{"compound": "glassy AlF3", "system": "ligand transfer F* + Si(CH3)4 → CH3* + SiF(CH3)3, which hands CH3 to a top Al atom (originally bonded to 5 F), 1.39 nm² cell", "method": "transition-state theory on ωB97M-V//r²SCAN+rVV10", "remark": "r2SCAN+rVV10 missed its lab check on barriers; a lower path may exist; one site of one small amorphous model", "log10 of the kinetic constant in s⁻¹ for the adsorbed molecule passing over the barrier at 150 °C": -10.7, "log10 of the kinetic constant in s⁻¹ for the adsorbed molecule passing over the barrier at 250 °C": -6.4, "log10 of the kinetic constant in s⁻¹ for the adsorbed molecule passing over the barrier at 350 °C": -3.4}